Calculated properties

compound & symmetry & case & theory & remark & surface energy γ [J/m²] \\
\hline
(110)-oriented BiHgBaNa surface & F$\bar{4}$3m & 5.7 Å film & DFT-PBEsol & - & 0.4 \\
(11$\bar{2}$0)-oriented NdRbO$_{2}$ surface & R$\bar{3}$m & 3.6 Å film & PBEsol+SOC & - & 0.6 \\
(11$\bar{2}$0)-oriented CuBa$_{2}$LiP$_{2}$ surface & P$\bar{6}$m2 & 4.3 Å film & DFT-HSE06 & - & 0.6 \\
BiSeI (bismuth selenoiodide) & Pnma & (010) facet, 6.3 Å film & DFT-PBEsol & - & 0.4 \\
(110)-oriented InRu$_{4}$Sc$_{5}$ surface & P4/mmm & 6.8 Å film & DFT (LDA) & doubtful: it includes the strain energy of another functional's geometry & 2.2 \\
(001)-oriented AgSr$_{2}$Ge$_{2}$ surface & C2/m & 9.8 Å film & r²SCAN+D3(BJ) & - & 1.1 \\
(100)-oriented AlFe$_{2}$ surface & I4/mmm & 5.7 Å film & PET-OMat-S (machine-learned potential) & - & 2.3 \\
(010)-oriented Pt$_{5}$Rh$_{2}$Fe$_{2}$ surface & Fmmm & 11.4 Å film & DFT-r2SCAN & - & 2.0 \\
Zr4WZn3 & P4/mmm & (110) surface, 11.8 Å film & DFT-r2SCAN & - & 1.9 \\
(10$\bar{1}$0)-oriented InAg surface & P6/mmm & 18.1 Å film & OFR2 & doubtful: it includes the strain energy of another functional's geometry & 0.6 \\
Sc2Au3In & P-3m1 & (10-10) surface, 8.2 Å film & r²SCAN+SOC & doubtful: it includes the strain energy of another functional's geometry & 1.2 \\
(110)-oriented MoNb surface & Pm$\bar{3}$m & 9.0 Å film & WC & doubtful: it includes the strain energy of another functional's geometry & 2.9 \\
(110)-oriented Y$_{3}$PSb$_{2}$ surface & I4/mmm & 11.9 Å film & DFT (LDA) & doubtful: it includes the strain energy of another functional's geometry & 0.7 \\
(11$\bar{2}$0)-oriented SnPbPo$_{2}$ surface & R$\bar{3}$m & 9.2 Å film & r²SCAN+SOC & doubtful: it includes the strain energy of another functional's geometry & 0.2 \\
TaCo3 & P63/mmc & (0001) surface, 4.1 Å film & DFT-HSE06 & doubtful: it includes the strain energy of another functional's geometry & 1.5 \\
W4MoSi10 & C2/m & (100) surface, 8.3 Å film & DFT-r2SCAN & - & 2.6 \\
V3Ru & Cmcm & (001) surface, 8.4 Å film & DFT-r2SCAN & - & 3.1 \\
CsAsF4 & C2 & (100) surface, 19.0 Å film & HSEsol+SOC & doubtful: it includes the strain energy of another functional's geometry & 0.1 \\
CoPd2 & C2/m & (100) surface, 19.4 Å film & MEAM (force field) & - & 1.9 \\
kotulskite (PdTe) & P63/mmc & (10-10) surface, 10.8 Å film & DFT-HSE06 & doubtful: it includes the strain energy of another functional's geometry & 0.4 \\
(100)-oriented HgCd$_{4}$O$_{5}$ surface & C2/m & 14.4 Å film & DFT-PBEsol & - & 1.4 \\
(001)-oriented InPt$_{3}$Rh surface & Cmcm & 5.9 Å film & r²SCAN+D3(BJ)-ATM & - & 2.1 \\
SrBiO3 & R-3 & (11-20) surface, 12.2 Å film & DFT-HSE06 & - & 0.5 \\
(11$\bar{2}$0)-oriented FeTaGe surface & P6$_{3}$mc & 6.1 Å film & HSEsol & doubtful: it includes the strain energy of another functional's geometry & 2.0 \\